Task: estimate the LDA+SOC result for chlorine on the selenium site (next to 3 Hf) in TiHfSe4 (P-3m1, #164) (25% Cl).
Answer: electronic density of states near the Fermi level (within about 0.4 eV) 0.467 states/eV per atom